DFT results

Calculations on trigonal ordered Bi2Se0.75Te0.25 (P3m1) with PBE yield an electronic density of states near the Fermi level (within about 0.4 eV) of 0.492 states/eV per atom.

Calculations on Zr5Bi3As (P63/mcm) with LAK yield an electronic density of states near the Fermi level (within about 0.4 eV) of 0.591 states/eV per atom.

With LDA, we obtain for cubic Ti2C an electronic density of states near the Fermi level (within about 0.4 eV) of 0.509 states/eV per atom.

With LAK, we obtain for Sc5Al2P7 (C2/m) (+2% biaxial strain in the (010) plane, other dimensions held) an electronic density of states near the Fermi level (within about 0.4 eV) of 0.080 states/eV per atom.

Calculations on ReWS4 (P-3m1) with PBEsol (remark: doubtful) yield an electronic density of states near the Fermi level (within about 0.4 eV) of 0.445 states/eV per atom.

With PBE, we obtain for CuAl2-type CrSb2 (I4/mcm) (FM ordering) an electronic density of states near the Fermi level (within about 0.4 eV) of 0.693 states/eV per atom, a spin polarisation in the vicinity of the Fermi level of 22.64 % and a largest local spin magnetic moment μ_spin of 2.289 μ_B. As measured, CrSb2 (phase not stated) has an ordered moment of 1.94 μB (for Cr, 4 K, neutron diffraction).

Calculations on cubic Al4Mn (Im-3m) (same cell size and shape as MnGa4) with PBE (remark: doubtful) yield an electronic density of states near the Fermi level (within about 0.4 eV) of 0.445 states/eV per atom.

With vdW-DF-cx, we obtain for orthorhombic SbB5P6 (Amm2) an electronic density of states near the Fermi level (within about 0.4 eV) of 0.279 states/eV per atom.